Calculated properties

Langmuir–Hinshelwood step cyclo[C(C(CH)(CH₃))CHCHC(CH₂)CHCH](a) + O(a) → cyclo[C(C(C)(CH₃))CHCHC(CH₂)CHCH](a) + OH(a) over Ru(0001) by r2SCAN+rVV10//rev-vdW-DF2 (remark: not checked against measurements) → reaction energy at infinite separation of the adsorbed species 0.43 eV
amorphous SiO2 with 4.1 OH per nm², carrying the product of O-H* + Ru(EtCp)(dmpd) → O-Ru(EtCp)* + Hdmpd, H2 adsorbed, cell footprint 1.45 nm² by optB88-vdW//r2SCAN+rVV10 (remark: not checked against measurements; one patch of a glass that a learned potential made; the precursor's own reaction is doubtful; the slab has a lower form) → E_ads of the molecule (negative = bound) -0.35 eV
the reaction 27 Mo(s) + MoH2(EtCp)2(g) → 14 Mo2C(s) + 10 H2(g) by r2SCAN+rVV10//rev-vdW-DF2 (remark: this method missed its lab check, putting depositions too far uphill) → E_elec(products) − E_elec(reactants) -5.66 eV, Gibbs reaction energy at 200 °C, all gases at 1 bar each -13.03 eV, Gibbs reaction energy at 300 °C, all gases at 1 bar each -14.07 eV, Gibbs reaction energy at 400 °C, all gases at 1 bar each -15.15 eV
Hf(OEt)4 adsorbed on TiN(111), with a full layer of O in the places of the next N, coverage 0.68 per nm², reacted: split into HfC6H15O3 (on O) and C2H5O (on Ti), 1 Hf-O bond opened by r2SCAN+rVV10 (remark: not checked against measurements; an idealized termination; counts from the monomer, though the vapour can be largely dimers; other products may be lower) → energy change on reactive adsorption of the gas-phase molecule (negative if exothermic) -2.85 eV
gas-phase ion-pair formation e⁻ + BCl2(OPh) → BCl(OPh)⁺ + Cl⁻ + e⁻ by r2SCAN-D4//ωB97X-D3(BJ) (remark: not checked against measurements) → thermodynamic threshold (T = 0 K) 8.10 eV
Si(100)-(2×1), with one H on each dimer atom, In atom (in C2H6In; bonded to 2 C, and to Si of the surface) of the adsorbed product of the step Si-H* + InMe3 → Si-InMe2* + CH4, coverage 0.85 per nm² by r2SCAN ΔSCF on r2SCAN+rVV10 geometries (remark: its lab check passed, but had no case like this; its calibration, in a metal, may not carry over; the product may have lower forms) → In 3d5/2 BE (vs. E_vac of the adsorbate-free surface, one-point calibration to experiment) 449.27 eV
H/Ge(110), reaction SnCl4(g) + H* → SnCl3* + HCl(g) (exchange with a surface group; the two bonds swap partners) at a surface Ge atom, cell cross-section 1.36 nm² parallel to the surface by transition-state theory on rev-vdW-DF2//r2SCAN+rVV10 (remark: not checked against measurements) → log10 of the gas-surface reaction rate in s⁻¹ per free site at a reactant gas pressure of 1 Torr and 300 °C -7.2, log10 of the gas-surface reaction rate in s⁻¹ per free site at a reactant gas pressure of 1 Torr and 400 °C -5.8, log10 of the gas-surface reaction rate in s⁻¹ per free site at a reactant gas pressure of 1 Torr and 500 °C -4.7, lg(k/s⁻¹), adsorbed state → TS, at 300 °C 1.7, lg(k/s⁻¹), adsorbed state → TS, at 400 °C 3.4, lg(k/s⁻¹), adsorbed state → TS, at 500 °C 4.6
TiSi₂ (titanium disilicide) (space group No. 63), point defect Al_Ti by PBEsol + defect scattering theory (remark: not checked against measurements) → Δρ0,avg/c in the dilute limit 44.1 μΩ cm per at.%
gaseous NiCl2⁺, doublet, cation of: nickel dichloride by ωB97X-D3(BJ) (remark: a ground state's spin is unsure) → zero-point energy 0.059 eV
MoF adsorbed on Mo(110) with an I precoverage of 6.2 nm⁻², 1.12 nm² of surface per periodic cell by rev-vdW-DF2 → net QTAIM charge on the adsorbate 0.03 e, work-function difference between the surface with and without the adsorbate 0.25 eV, highest unscaled harmonic adsorbate frequency ω_max 560 cm-1
non-crystalline In–Ga–Zn oxide with [In]:[Ga]:[Zn] = 10:1:1, O atom (neighbours Zn at 1.99 Å (which has 5 O), In at 2.00 Å (5 O), In at 2.05 Å (5 O)), defect-free, melt-quenched sample 2, broadened by 1 eV, energy scale aligned to the experimental peak of ZnO by r2SCAN with a full core hole (remark: not checked against measurements; a learned potential made the glass) → maximum cross-section σ_max of the 1st of 5 O K-edge absorption peaks 0.72 Mb, σ_abs at O K-edge peak 2 of 5 0.68 Mb, O K-edge XANES intensity at the top of peak 3 of 5 (as a cross section) 0.65 Mb, σ_peak (O K-edge, peak 4 of 5) 0.71 Mb, σ_peak (O K-edge, peak 5 of 5) 0.58 Mb
gaseous Rh(iPr-amd), name: (N,N'-diisopropylacetamidinato)rhodium by binary-encounter-Bethe (BEB) theory on Hartree-Fock orbitals with an ωB97M-V threshold (remark: not checked against measurements; Hartree-Fock's electronic state may differ from DFT's; a ground state's spin is unsure; spin-contaminated) → ionization rate constant Kiz for Maxwellian electrons at Te = 2 eV 1.4e-15 m³/s, ionization rate constant Kiz for Maxwellian electrons at Te = 3 eV 8.1e-15 m³/s, ionization rate constant Kiz for Maxwellian electrons at Te = 5 eV 4.5e-14 m³/s, ionization rate constant Kiz for Maxwellian electrons at Te = 10 eV 2.2e-13 m³/s
gaseous Mn2(CO)10, from the crystal with space group C2/c, 2 formula units per primitive cell by rev-vdW-DF2 → permanent electric dipole moment (μ) 0.00 D, smallest harmonic vibrational wavenumber ν̃_min 45 cm-1, ⟨Mn–C⟩ 1.831 Å, mean Mn-Mn bond length 2.912 Å
SiMe4 adsorbed on bare AlN(10-10), coverage 1.08 per nm², reacted: split into SiC3H9 (on Al and N) and CH3 (on Al), 1 Si-C bond opened by HSE06-D3//r2SCAN+rVV10 (remark: not checked against measurements; other products may be lower) → energy change on reactive adsorption of the gas-phase molecule (negative if exothermic) -2.55 eV
interstitial H near the interface of amorphous ZrO2 on amorphous Al2O3, 0.6 Å into the amorphous Al2O3 from interface 1, bonded to 1 O at charge +1, bonded to 2 Zr at charge -1 by HISS (remark: one site in one model; one charge is only metastable; the same calculation in HSE06 missed its lab check) → (+1/0) charge transition level above the VBM of amorphous ZrO₂ 6.06 eV
non-crystalline In–Ga–Zn oxide with [In]:[Ga]:[Zn] = 2:2:1, O atom (bonded to 4 In at 2.11 to 2.39 Å), non-defective cell, melt-quench realization 3 by r2SCAN with semicore states (remark: such values missed their lab check; a learned potential made the glass) → oxygen-17 quadrupolar coupling C_Q -2.11 MHz